First-principles data

TaW3Se6Te2 [P-6m2], Fe substituting for W (next to 3 Se and 3 Te), 1 in 9 by r²SCAN+rVV10 -> maximum local spin moment 2.814 Bohr magnetons
monoclinic Cs$_{2}$P$_{2}$MnSe$_{6}$ [P2$_{1}$/c] by DFT (LDA) -> maximum local spin moment 4.659 Bohr magnetons